- the gas-phase abstraction Ta((CH3)3CN)(N(CH3)2)3 + CH3 → Ta((CH3)3CN)(CH3NCH2)(N(CH3)2)2 + CH4: ωB97M-V//ωB97X-D3(BJ) (remark: this method missed its lab check on transition metals' reaction enthalpies) reaction enthalpy at 298 K -65.7 kJ/mol, Gibbs energy of reaction at 100 °C and 1 bar -69.8 kJ/mol, Gibbs energy of reaction at 200 °C and 1 bar -70.7 kJ/mol, Gibbs energy of reaction at 300 °C and 1 bar -71.6 kJ/mol, Gibbs energy of reaction at 400 °C and 1 bar -72.4 kJ/mol
- gas-phase reaction Ta(NH2)Cl4 + NH3 → Ta(NH2)2Cl3 + HCl: ωB97M-V//ωB97X-D3(BJ) (remark: this method missed its lab check on transition metals' reaction enthalpies) reaction enthalpy at 298 K 38.8 kJ/mol, Gibbs energy of reaction at 100 °C and 1 bar 38.9 kJ/mol, Gibbs energy of reaction at 200 °C and 1 bar 38.4 kJ/mol, Gibbs energy of reaction at 300 °C and 1 bar 37.7 kJ/mol, Gibbs energy of reaction at 400 °C and 1 bar 36.7 kJ/mol
- the gas-phase protolysis Al(N(CH3)2)3 + CH3SH → Al(N(CH3)2)2(CH3S) + HN(CH3)2: ωB97M-V//ωB97X-D3(BJ) reaction enthalpy at 298 K -15.1 kJ/mol, Gibbs energy of reaction at 100 °C and 1 bar -22.7 kJ/mol, Gibbs energy of reaction at 200 °C and 1 bar -24.5 kJ/mol, Gibbs energy of reaction at 300 °C and 1 bar -26.2 kJ/mol, Gibbs energy of reaction at 400 °C and 1 bar -27.8 kJ/mol
- the gas-phase abstraction TaH3Cp2 + Cl → TaH2Cp2 + HCl: ωB97M-V//ωB97X-D3(BJ) (remark: this method missed its lab check on transition metals' reaction enthalpies; strong spin-orbit coupling is left out) reaction enthalpy at 298 K -172.2 kJ/mol, Gibbs energy of reaction at 100 °C and 1 bar -183.0 kJ/mol, Gibbs energy of reaction at 200 °C and 1 bar -185.9 kJ/mol, Gibbs energy of reaction at 300 °C and 1 bar -188.7 kJ/mol, Gibbs energy of reaction at 400 °C and 1 bar -191.4 kJ/mol
- gas-phase oxidative addition IrCp + HCl → IrHCpCl: r2SCAN-D4//ωB97X-D3(BJ) (remark: the same calculation in ωB97M-V missed its lab check on transition metals' reaction enthalpies; strong spin-orbit coupling is left out) reaction enthalpy at 298 K -351.5 kJ/mol
- gas-phase reaction Ti(OH)2Cl2 + H2O → Ti(OH)3Cl + HCl: r2SCAN-D4//ωB97X-D3(BJ) (remark: the same calculation in ωB97M-V missed its lab check on transition metals' reaction enthalpies) reaction enthalpy at 298 K 22.2 kJ/mol
- gas-phase reaction GeH(OH)3 + H2O → Ge(OH)4 + H2: r2SCAN-D4//ωB97X-D3(BJ) reaction enthalpy at 298 K -43.1 kJ/mol
- gas-phase protolysis Ru(Me-amd)2(CO)2 + HN(CH3)2 → Ru(N(CH3)2)(Me-amd)(CO)2 + HMe-amd, HMe-amd: N,N'-dimethylacetamidine, Me-amd: N,N'-dimethylacetamidinate: PW6B95-D3(BJ)//ωB97X-D3(BJ) (ωB97X-V for some structures) (remark: the same calculation in ωB97M-V missed its lab check on transition metals' reaction enthalpies) reaction enthalpy at 298 K 109.2 kJ/mol
- gas-phase reaction between RuCl2(CO)3 and SiCl2 yielding the insertion product Ru(SiCl3)Cl(CO)3: PW6B95-D3(BJ)//ωB97X-D3(BJ) (remark: the same calculation in ωB97M-V missed its lab check on transition metals' reaction enthalpies) reaction enthalpy at 298 K -281.6 kJ/mol
- gas-phase protolysis Pt(CH3)2(cod) + CH3SH → Pt(CH3S)(CH3)(cod) + CH4, cod: 1,5-cyclooctadiene: PW6B95-D3(BJ)//ωB97X-D3(BJ) (remark: the same calculation in ωB97M-V missed its lab check on transition metals' reaction enthalpies) reaction enthalpy at 298 K -111.3 kJ/mol
- gas-phase protolysis ScCp2Cl + N2H4 → Sc(NH2NH)CpCl + CpH: PW6B95-D3(BJ)//ωB97X-D3(BJ) (remark: the same calculation in ωB97M-V missed its lab check on transition metals' reaction enthalpies) reaction enthalpy at 298 K 60.0 kJ/mol
- gas-phase formation of Sn(C2H5)Cl and Al(C2H5)2Cl from SnCl2 and Al(C2H5)3 via ligand exchange: PW6B95-D3(BJ)//ωB97X-D3(BJ) (remark: not checked against measurements) reaction enthalpy at 298 K -18.4 kJ/mol
- gas-phase addition MoO2(acac)2 + NH3 → Mo(NH2O)(acac)2(OH), acac: acetylacetonate: PBE0-D3(BJ)//ωB97X-D3(BJ) (remark: not checked against measurements) reaction enthalpy at 298 K 156.0 kJ/mol
- homogeneous gas reaction in which MoI4 oxidatively adds CH4 to afford MoH(CH3)I4: r2SCAN-D4//ωB97X-D3(BJ) (remark: the same calculation in ωB97M-V missed its lab check on transition metals' reaction enthalpies) reaction enthalpy at 298 K 186.9 kJ/mol
- the gas-phase ligand exchange Ni(CH2CHCH2)Cp + GeH4 → NiHCp + GeH3CH2CHCH2: CCSD(T)//ωB97X-D3(BJ) (remark: not checked against measurements; a large T1 diagnostic) reaction enthalpy at 298 K 173.2 kJ/mol
- the gas-phase abstraction Al(CH3CH(CH3)O)(CH3)2 + O → Al(CH3CH(CH2)O)(CH3)2 + OH: ωB97M-V//ωB97X-D3(BJ) reaction enthalpy at 298 K -1.0 kJ/mol, Gibbs energy of reaction at 100 °C and 1 bar -9.7 kJ/mol, Gibbs energy of reaction at 200 °C and 1 bar -12.6 kJ/mol, Gibbs energy of reaction at 300 °C and 1 bar -15.6 kJ/mol, Gibbs energy of reaction at 400 °C and 1 bar -18.7 kJ/mol